Simulation summary

DFT (r2SCAN) predicts that monoclinic Th3As2N2 (C2/m, #12) has a field gradient Vzz (As) of 10.0 ×10²¹ V/m², a field gradient's asymmetry (As) of 0.19, a quadrupole coupling size (As) of 75.3 MHz, a highest NQR line (As) of 37.9 MHz, a field gradient Vzz (N) of -0.70 ×10²¹ V/m² and a field gradient's asymmetry (N) of 0.76.

r2SCAN+U+rVV10 predicts that V3BrCl7 (Cm) has a field gradient Vzz (Br) of -4.82 ×10²¹ V/m², a field gradient's asymmetry (Br) of 0.31, a quadrupole coupling size (Br) of 35.9 MHz and a highest NQR line (Br) of 18.3 MHz.

DFT (r2SCAN) gives Mo6Fe6C (Fd-3m) a field gradient Vzz (Mo) of 5.13 ×10²¹ V/m², a field gradient's asymmetry (Mo) of 0.23, a quadrupole coupling size (Mo) of 2.73 MHz, a highest NQR line (Mo) of 0.810 MHz and a field gradient Vzz (C) of 0.00 ×10²¹ V/m².

r2SCAN+rVV10 predicts that orthorhombic Rb2CePd3S6 (Fmmm, #69) has a field gradient Vzz (Ce) of -6.96 ×10²¹ V/m² and a field gradient's asymmetry (Ce) of 0.16.

DFT (r2SCAN) predicts that Zn5Al (C2/m) has a field gradient Vzz (Al) of 0.48 ×10²¹ V/m², a field gradient's asymmetry (Al) of 0.93, a quadrupole coupling size (Al) of 1.69 MHz and a highest NQR line (Al) of 0.453 MHz.

r2SCAN+rVV10 predicts that C6H5ClN6 (Pc) has a field gradient Vzz (Cl) of 33.4 ×10²¹ V/m², a field gradient's asymmetry (Cl) of 0.18, a quadrupole coupling size (Cl) of 66.0 MHz and a highest NQR line (Cl) of 33.2 MHz.

DFT (r2SCAN) predicts that hexagonal YHS (P-6m2, #187) has a field gradient Vzz (Y) of 3.97 ×10²¹ V/m², a field gradient's asymmetry (Y) of 0.00, a field gradient Vzz (H) of -0.56 ×10²¹ V/m², a field gradient's asymmetry (H) of 0.00, a quadrupole coupling size (H) of 0.039 MHz and a highest NQR line (H) of 0.029 MHz.

r2SCAN+rVV10 predicts that monoclinic Na2Sc2HfSe6 (C2/m, #12) has a field gradient Vzz (Na) of -0.194 ×10²¹ V/m², a field gradient's asymmetry (Na) of 0.14, a quadrupole coupling size (Na) of 0.488 MHz, a highest NQR line (Na) of 0.245 MHz, a field gradient Vzz (Sc) of -0.37 ×10²¹ V/m² and a field gradient's asymmetry (Sc) of 0.94.

r2SCAN+rVV10 gives CsScGeCl6 (P312) a field gradient Vzz (Cs) of -6.01 ×10²¹ V/m², a field gradient's asymmetry (Cs) of 0.00, a quadrupole coupling size (Cs) of 0.499 MHz, a highest NQR line (Cs) of 0.107 MHz, a field gradient Vzz (Sc) of -0.158 ×10²¹ V/m² and a field gradient's asymmetry (Sc) of 0.00.

DFT (r2SCAN) predicts that Ca3Fe2Sn7 (Cmmm) has a field gradient Vzz (Fe) of 2.53 ×10²¹ V/m² and a field gradient's asymmetry (Fe) of 0.20.

r2SCAN+rVV10 gives monoclinic C16H12CdN2O8 (P2/c, #13) a field gradient Vzz (N) of -1.95 ×10²¹ V/m², a field gradient's asymmetry (N) of 0.18, a quadrupole coupling size (N) of 0.961 MHz, a highest NQR line (N) of 0.765 MHz, a field gradient Vzz (Cd) of 6.83 ×10²¹ V/m² and a field gradient's asymmetry (Cd) of 0.06.

DFT (r2SCAN) predicts that CsTlGeF6 (P312) has a field gradient Vzz (Ge) of 0.47 ×10²¹ V/m², a field gradient's asymmetry (Ge) of 0.00, a quadrupole coupling size (Ge) of 2.23 MHz, a highest NQR line (Ge) of 0.372 MHz, a field gradient Vzz (F) of 13.3 ×10²¹ V/m² and a field gradient's asymmetry (F) of 0.11.

r2SCAN+rVV10 predicts that tetragonal Ba4BiP (P4/mmm, #123) has a field gradient Vzz (Ba) of 1.38 ×10²¹ V/m², a field gradient's asymmetry (Ba) of 0.70, a quadrupole coupling size (Ba) of 7.89 MHz, a highest NQR line (Ba) of 4.26 MHz, a field gradient Vzz (Bi) of -1.96 ×10²¹ V/m² and a field gradient's asymmetry (Bi) of 0.00.

DFT (r2SCAN) predicts that monoclinic Ca2ScRhO6 (P21/c, #14) has a field gradient Vzz (Ca) of -2.17 ×10²¹ V/m², a field gradient's asymmetry (Ca) of 0.06, a quadrupole coupling size (Ca) of 2.14 MHz, a highest NQR line (Ca) of 0.459 MHz, a field gradient Vzz (Sc) of -0.71 ×10²¹ V/m² and a field gradient's asymmetry (Sc) of 0.29.

DFT (r2SCAN) predicts that orthorhombic Y2MgCu2 (Immm, #71) has a field gradient Vzz (Cu) of 4.00 ×10²¹ V/m², a field gradient's asymmetry (Cu) of 0.12, a quadrupole coupling size (Cu) of 21.3 MHz and a highest NQR line (Cu) of 10.7 MHz.

r2SCAN+rVV10 gives SnBiSb2 (R-3m) a field gradient Vzz (Sb) of 0.88 ×10²¹ V/m², a field gradient's asymmetry (Sb) of 0.00, a quadrupole coupling size (Sb) of 11.5 MHz and a highest NQR line (Sb) of 3.45 MHz.